We ran DD-r2SCANH on inverse spinel dimagnesium titanate (space group Imma, No. 74) and found that its theoretical band gap is 5.4 eV.
We ran r2SCANh on AlTe (aluminium monotelluride) (space group R3m, No. 160) (external pressure of 8 GPa) and found that its theoretical band gap is 0.8 eV.
We ran HSE06 on C1 Si3 (space group C2/m, No. 12) (ε_biax = +0.75% in the (001) plane) and found that its theoretical band gap is 0.0 eV.
When Al4AsSb3 (space group Amm2) (at 1 GPa) is calculated with HSE06, the theoretical band gap is 1.2 eV.
We ran MVS on MgCdSTe (space group Pmm2) (-4.5% biaxial strain in the (001) plane, other dimensions held) and found that its theoretical band gap is 2.1 eV.
When Hf3TiPd2 (space group P4mm) (-0.8% biaxial strain in the (001) plane) is calculated with PBEsol, the theoretical band gap is 0.0 eV.
When Co4 Cu1 Ni4 Ru1 (space group P2/m, No. 10) is calculated with HSE06 (remark: doubtful: the cell isn't fully relaxed), the theoretical band gap is 0.0 eV.
When Bi4 Se1 Te5 (space group R-3m, No. 166) is calculated with DD-r2SCANH, the theoretical band gap is 0.7 eV.
When Ba2 In1 O8 Rh3 (space group R3m, No. 160) is calculated with MS2, the theoretical band gap is 1.7 eV.
We ran LDA (VWN) on Cu1 Ni2 Sn1 (space group I-4m2, No. 119) and found that its theoretical band gap is 0.0 eV.
When AlB2PAs2 (space group Imm2) (at 5 GPa) is calculated with optB88-vdW, the theoretical band gap is 0.8 eV.
We ran HISS+SOC on Ac1 Ca1 Ga1 O4 (space group I4mm, No. 107) and found that its theoretical band gap is 5.5 eV.
We ran r2SCAN on Ba1 Pb3 S4 (space group Cmmm, No. 65) (uniaxial strain ∥ [010]: +0.8%) and found that its theoretical band gap is 1.2 eV.
We ran PBEsol on Cu2 In1 Pt1 (space group I4/mmm, No. 139) and found that its theoretical band gap is 0.0 eV.
When Ca3 Mg1 O4 (space group Cmmm, No. 65) is calculated with HSE06, the theoretical band gap is 5.6 eV.
When Bi1 F1 Te1 (space group P6_3mc, No. 186) (ε_biax = -2% in the (0001) plane) is calculated with r2SCAN, the theoretical band gap is 1.7 eV.